Calculated properties

HSE06 on r²SCAN geometries gives a Ga atom (bonded to 4 O; 2.64 Å from the defect) at interstitial H (charge -1; as H on metal; nearest metals Ga at 1.6 Å, In at 2.5 Å, In at 2.5 Å, Zn at 2.6 Å and Ga at 2.6 Å) in amorphous InGaZnO4 of low density (5.53 g/cm³) (remark: such values missed their lab check; a learned potential made the glass; usually not the lowest form at this charge) a NQCC C_Q for Ga-71 of 19.9 MHz.